{"formula": "Ge(100)-(2×1), with one OH and one H on each dimer, and every OH on the same side of the row", "case": "band of the Ge-O stretch of OH bonded to Ge (4 modes per cell) at the reacting site before the step O-H* + SiMe3(NMe2) → O-SiMe3* + HNMe2, 1.3 nm² cell", "xc": "r2SCAN+rVV10", "harmonic vibrational frequency of the band's lowest mode [1/cm]": 639, "harmonic vibrational frequency of the band's highest mode [1/cm]": 658}
{"formula": "otherwise H-covered Si(111)", "case": "band of the rock of SiH3 bonded to Si (mixed with the motion of the slab's own bonds; 4 modes per cell) at the reacting site after the step Si2H6(g) → SiH3* + SiH3* (at two neighbouring top atoms (bare Si and bare Si)), 1.2 nm² cell", "xc": "r2SCAN+rVV10", "remark": "the product may have lower forms", "harmonic vibrational frequency of the band's lowest mode [1/cm]": 512, "harmonic vibrational frequency of the band's highest mode [1/cm]": 524}
{"formula": "bare W(110)", "case": "band of the antisymmetric deformation of CH3 bonded to C (2 modes per cell) at the reacting site after the step EtSH → SEt* + H* (EtSH dissociates at a bond to H), 1.1 nm² cell", "xc": "r2SCAN+rVV10", "remark": "such values missed their lab check in r2SCAN+rVV10; the product may have lower forms", "harmonic vibrational frequency of the band's lowest mode [1/cm]": 1466, "harmonic vibrational frequency of the band's highest mode [1/cm]": 1478}
{"formula": "α-cristobalite SiO2(101) with a single-silanol density of 4.9 nm⁻²", "case": "band of the bend of OH bonded to Si (mixed with the Si-O stretch of OH bonded to Si; motion of the slab's own bonds; the higher in wavenumber of 2 such; 2 modes per cell) at the reacting site before the step O-SiMe3* + Sn(NMe2)4 → O-Sn(NMe2)3* + SiMe3(NMe2) (earlier: SiMe3(NMe2) binds at O-H and loses NMe2 as HNMe2), 1.6 nm² cell", "xc": "r2SCAN+rVV10", "remark": "such values missed their lab check in r2SCAN+rVV10", "harmonic vibrational frequency of the band's lowest mode [1/cm]": 973, "harmonic vibrational frequency of the band's highest mode [1/cm]": 980}
{"formula": "bare GaAs(110)", "case": "band of the antisymmetric C-H stretch of CH3 bonded to Si (6 modes per cell) at the reacting site after the step SiMe3(NMe2) → SiMe3* + NMe2*, 1.4 nm² cell", "xc": "r2SCAN+rVV10", "remark": "the product may have lower forms", "harmonic vibrational frequency of the band's lowest mode [1/cm]": 3070, "harmonic vibrational frequency of the band's highest mode [1/cm]": 3124, "harmonic vibrational frequency for an electric field normal to the surface [1/cm]": 3082, "band position (harmonic, electric vector parallel to the surface) [1/cm]": 3092}
{"formula": "pristine Mo(110)", "case": "band of the antisymmetric C-H stretch of CH3 bonded to Ga (2 modes per cell) at the reacting site after the step GaMe3 → GaMe2* + Me*, 1.1 nm² cell", "xc": "r2SCAN+rVV10", "remark": "such values missed their lab check in r2SCAN+rVV10; the product may have lower forms", "harmonic vibrational frequency of the band's lowest mode [1/cm]": 3101, "harmonic vibrational frequency of the band's highest mode [1/cm]": 3130}
{"formula": "bare Ru(0001)", "case": "band of the in-plane vibration of H bonded to three Ru (the lower in wavenumber of 2 such; 3 modes per cell) at the reacting site after the step SiH3* → SiH2* + H* (earlier: SiH4 dissociates at its bond to H), 1.0 nm² cell", "xc": "r2SCAN+rVV10", "remark": "such values missed their lab check in r2SCAN+rVV10; other bonds also changed, which the equation doesn't show; the product may have lower forms", "harmonic vibrational frequency of the band's lowest mode [1/cm]": 690, "harmonic vibrational frequency of the band's highest mode [1/cm]": 695}
{"formula": "hydroxylated MgO(111), with 13.1 bridging OH per nm²", "case": "band of the rock of CH3 bonded to N (the highest in wavenumber of 3 such; 3 modes per cell) at the reacting site after the step O-H* + Hf(NMe2)4 → O-Hf(NMe2)3* + HNMe2, 0.9 nm² cell", "xc": "r2SCAN+rVV10", "remark": "such values missed their lab check in r2SCAN+rVV10; the product may have lower forms", "harmonic vibrational frequency of the band's lowest mode [1/cm]": 1257, "harmonic vibrational frequency of the band's highest mode [1/cm]": 1261}
{"formula": "bare α-Al2O3(0001)", "case": "band of the rock of CH3 bonded to Si (the higher in wavenumber of 2 such; 2 modes per cell) at the reacting site after the step SiMe2(NMe2)2 → SiMe2(NMe2)* + NMe2*, 1.4 nm² cell", "xc": "r2SCAN+rVV10", "remark": "such values missed their lab check in r2SCAN+rVV10; other bonds also changed, which the equation doesn't show; the product may have lower forms", "harmonic vibrational frequency of the band's lowest mode [1/cm]": 860, "harmonic vibrational frequency of the band's highest mode [1/cm]": 874, "harmonic vibrational frequency for an electric field normal to the surface [1/cm]": 860, "band position (harmonic, electric vector parallel to the surface) [1/cm]": 868}
{"formula": "hydrogen-terminated Si-face 4H-SiC(0001) surface (one H on each surface Si)", "case": "band of the umbrella of CH3 bonded to N (mixed with the antisymmetric deformation of CH3 bonded to N; 6 modes per cell) at the reacting site after the step Si-H* + Hf(NMe2)4 → Si-Hf(NMe2)3* + HNMe2, 1.0 nm² cell", "xc": "r2SCAN+rVV10", "remark": "the product may have lower forms", "harmonic vibrational frequency of the band's lowest mode [1/cm]": 1416, "harmonic vibrational frequency of the band's highest mode [1/cm]": 1454}
{"formula": "iridium(111) carrying a quarter monolayer of oxygen in fcc hollows, (2×2)", "case": "band of the antisymmetric deformation of CH3 bonded to C (mixed with the bend of CH bonded to two C and Ru; 2 modes per cell) at the reacting site after the step Ru(EtCp)2 → C14H17Ru* + H* (Ru(EtCp)2 dissociates at a C-H bond of an ethyl's CH3), 1.0 nm² cell", "xc": "r2SCAN+rVV10", "remark": "such values missed their lab check in r2SCAN+rVV10; the product may have lower forms", "harmonic vibrational frequency of the band's lowest mode [1/cm]": 1471, "harmonic vibrational frequency of the band's highest mode [1/cm]": 1482}
{"formula": "GaN(10-10) with 1 ML OH atop surface Ga and 1 ML H atop surface N (one per site)", "case": "band of the Ga-O stretch of OH bonded to Ga (mixed with the antisymmetric Ga-N stretch of NH bonded to three Ga; 6 modes per cell), 1.0 nm² cell", "xc": "r2SCAN+rVV10", "harmonic vibrational frequency of the band's lowest mode [1/cm]": 618, "harmonic vibrational frequency of the band's highest mode [1/cm]": 648}
{"formula": "zinc-blende ZnS(110), with one H2S for each top Zn, a third of them split into SH and H", "case": "band of the scissor of SH2 bonded to Zn (2 modes per cell) at the reacting site after the step S-H* + HfCl4 → S-HfCl3* + HCl, 1.2 nm² cell", "xc": "r2SCAN+rVV10", "remark": "the product may have lower forms", "harmonic vibrational frequency of the band's lowest mode [1/cm]": 1152, "harmonic vibrational frequency of the band's highest mode [1/cm]": 1177}
{"formula": "pristine Rh(111)", "case": "band of the antisymmetric deformation of CH3 bonded to C (the higher in wavenumber of 2 such; 3 modes per cell) at the reacting site after the step ZnEt2 → ZnEt* + Et*, 1.0 nm² cell", "xc": "r2SCAN+rVV10", "remark": "such values missed their lab check in r2SCAN+rVV10; the product may have lower forms", "harmonic vibrational frequency of the band's lowest mode [1/cm]": 1448, "harmonic vibrational frequency of the band's highest mode [1/cm]": 1479}